First-principles data

HISS predicts that a W dopant on a Ti site (WTi) in L12 titanium trialuminide [Pm-3m, cubic] (12.5% W substitution) has a near-Fermi-level density of states (DOS, window half-width ≈ 0.4 eV) of 0.436 states/eV per atom.

LDA predicts that a Li dopant on a Ta site (LiTa) in 211 MAX phase Ta2AlC (1 of 16 replaced) has a near-Fermi-level density of states (DOS, window half-width ≈ 0.4 eV) of 0.308 states/eV per atom.

MS0 gives a neutral vacancy on the La sublattice (VLa) (6-fold site) in tetragonal intermetallic La5Ga2Sn [I4/mcm, tetragonal] (32 atoms/cell) a near-Fermi-level density of states (DOS, window half-width ≈ 0.4 eV) of 0.955 states/eV per atom.

r2SCAN+SOC predicts that neutral antisite Y on the Bi sublattice (YBi) in cubic intermetallic Y4Bi3 [I-43d, cubic] (28 atoms/cell) has a near-Fermi-level density of states (DOS, window half-width ≈ 0.4 eV) of 0.909 states/eV per atom.

r2SCAN predicts that a neutral Y interstitial (Y_i) in rhombohedral yttrium boride YB [R-3m, rhombohedral] (28 atoms/cell) has a near-Fermi-level density of states (DOS, window half-width ≈ 0.4 eV) of 0.592 states/eV per atom.

r2SCAN predicts that hexagonal ordered TaW0.5Mo0.5Se4 [P-6m2, hexagonal] has a near-Fermi-level density of states (DOS, window half-width ≈ 0.4 eV) of 0.353 states/eV per atom.

r2SCAN gives a neutral Si-on-Fe antisite in MnFeSi2 [P21] (32-atom cell) (remark: doubtful) a near-Fermi-level density of states (DOS, window half-width ≈ 0.4 eV) of 0.453 states/eV per atom, a spin polarisation near the Fermi level of -22.77 %, a total magnetic moment per cell of 16.14 μB and a largest local magnetic moment (spin contribution) of 2.485 μB.

SCAN+rVV10 gives neutral antisite W on the Ta sublattice (WTa) (site 2 of 3) in tetragonal intermetallic Ta5W3 [P4/mmm, tetragonal] (32 atoms/cell) a near-Fermi-level density of states (DOS, window half-width ≈ 0.4 eV) of 0.849 states/eV per atom.

r2SCAN gives NbMnFeAl [F-43m] a near-Fermi-level density of states (DOS, window half-width ≈ 0.4 eV) of 0.549 states/eV per atom, a spin polarisation near the Fermi level of -18.08 % and a largest local magnetic moment (spin contribution) of 3.435 μB.

optB88-vdW gives Mg3RuPd2InGe2 [Amm2] a near-Fermi-level density of states (DOS, window half-width ≈ 0.4 eV) of 0.415 states/eV per atom.

PBEsol predicts that a neutral vacancy on the Au sublattice (VAu) (site 4 of 5) in tetragonal intermetallic Au12Ag3Cu [P4/mmm, tetragonal] (32 atoms/cell) has a near-Fermi-level density of states (DOS, window half-width ≈ 0.4 eV) of 0.296 states/eV per atom.

PBEsol gives neutral antisite Mn on the Al sublattice (MnAl) (next to 8 Cu and 4 Zn) in tetragonal intermetallic MnCu4ZnAl2 [P4/mmm, tetragonal] (32 atoms/cell) a near-Fermi-level density of states (DOS, window half-width ≈ 0.4 eV) of 0.458 states/eV per atom, a spin polarisation near the Fermi level of -25.95 %, a total magnetic moment per cell of 15.64 μB and a largest local magnetic moment (spin contribution) of 3.361 μB.

r2SCAN+SOC predicts that monoclinic intermetallic Sc3Ru4In [C2/m, monoclinic] has a near-Fermi-level density of states (DOS, window half-width ≈ 0.4 eV) of 0.817 states/eV per atom.

SOGGA gives neutral antisite Co on the Ru sublattice (CoRu) in cubic magnesium ruthenium cobalt silicide MgRuCoSi [F-43m, cubic] (32 atoms/cell) a near-Fermi-level density of states (DOS, window half-width ≈ 0.4 eV) of 0.637 states/eV per atom.

PBEsol predicts that Pt substituting for Ti in ZrTiSe4 [P2/m] (1 in 4) has a near-Fermi-level density of states (DOS, window half-width ≈ 0.4 eV) of 0.248 states/eV per atom.

r2SCAN predicts that tetragonal hafnium niobium antimonide Hf2NbSb [P4/mmm, tetragonal] has a near-Fermi-level density of states (DOS, window half-width ≈ 0.4 eV) of 0.616 states/eV per atom.

AM05 gives Li substituting for Al (site 2 of 3) in MoAl5 [P6322] (10% Li) a near-Fermi-level density of states (DOS, window half-width ≈ 0.4 eV) of 0.508 states/eV per atom.

GAM predicts that tetragonal magnesium scandium iridium boride Mg2Sc2Ir4B [I4/mmm, tetragonal] has a near-Fermi-level density of states (DOS, window half-width ≈ 0.4 eV) of 0.300 states/eV per atom.

BEEF-vdW gives MnP-type platinum monosilicide a near-Fermi-level density of states (DOS, window half-width ≈ 0.4 eV) of 0.271 states/eV per atom.

PBEsol gives the (0 1 0) face of orthorhombic ruthenium antimonide RuSb [Pnma, orthorhombic] (film thickness 3.8 Å) a near-Fermi-level density of states (DOS, window half-width ≈ 0.4 eV) of 1.183 states/eV per atom.

TM predicts that cubic calcium indium oxide CaIn5O8 [F-43m, cubic] (remark: doubtful: the k-mesh, or the interpolation on it, may be too coarse) has a near-Fermi-level density of states (DOS, window half-width ≈ 0.4 eV) of 0.101 states/eV per atom.

LDA gives tetragonal ordered Cs0.25K0.75AgF3 [P422, tetragonal] a near-Fermi-level density of states (DOS, window half-width ≈ 0.4 eV) of 0.270 states/eV per atom.

rVV10 gives a Zr dopant on a Hf site (ZrHf) in rhombohedral intermetallic Be17Hf2 [R-3m, rhombohedral] (1 of 4 replaced) a near-Fermi-level density of states (DOS, window half-width ≈ 0.4 eV) of 0.159 states/eV per atom.

r2SCAN+D3(BJ) predicts that a neutral O interstitial (O_i) in rhombohedral yttrium zirconium oxide Y6ZrO12 [R-3, rhombohedral] (38 atoms/cell) has a near-Fermi-level density of states (DOS, window half-width ≈ 0.4 eV) of 0.665 states/eV per atom.

TPSS predicts that hexagonal intermetallic WAl5 [P6322, hexagonal] has a near-Fermi-level density of states (DOS, window half-width ≈ 0.4 eV) of 0.186 states/eV per atom.

HSE06 predicts that Fe3AlSi2 [P4/mmm] has a near-Fermi-level density of states (DOS, window half-width ≈ 0.4 eV) of 0.198 states/eV per atom.

r2SCAN gives tetragonal intermetallic Nb3Fe [P4/mmm, tetragonal] a near-Fermi-level density of states (DOS, window half-width ≈ 0.4 eV) of 0.971 states/eV per atom and a spin polarisation near the Fermi level of -9.81 %.

PBEsol predicts that orthorhombic vanadium tungsten boride VWB2 [Amm2, orthorhombic] has a near-Fermi-level density of states (DOS, window half-width ≈ 0.4 eV) of 0.420 states/eV per atom.

HSE06 predicts that an Al dopant on a Si site (AlSi) (next to 6 Cr and 4 Si) in tetragonal chromium silicide Cr3Si4 [I4/mmm, tetragonal] (1 of 20 replaced) has a near-Fermi-level density of states (DOS, window half-width ≈ 0.4 eV) of 0.207 states/eV per atom.

r2SCAN gives a Cu dopant on a Ni site (CuNi) (next to 3 B and 10 Ni) in triclinic trinickel boride [P1, triclinic] (1 of 24 replaced) a near-Fermi-level density of states (DOS, window half-width ≈ 0.4 eV) of 0.792 states/eV per atom.

AM05 predicts that a neutral vacancy on the Al sublattice (VAl) (site 3 of 4) in monoclinic intermetallic FeAl5 [P21/m, monoclinic] (36 atoms/cell) has a near-Fermi-level density of states (DOS, window half-width ≈ 0.4 eV) of 0.421 states/eV per atom.

MS0 predicts that tetragonal intermetallic ScMo2In4 [I4/mmm, tetragonal] has a near-Fermi-level density of states (DOS, window half-width ≈ 0.4 eV) of 0.545 states/eV per atom.